Calculated properties

Q: What does PBEsol give for the (110) facet of In3NP2 (space group No. 36) (7.7 Å slab)?
A: The surface energy per unit area is 0.62 J/m^2.

Q: What does HSE12s give for the (010) facet of Ag2SiTe3 (space group No. 36) (7.6 Å slab) (remark: doubtful: it includes the strain energy of another functional's geometry)?
A: The surface energy per unit area is 0.17 J/m^2.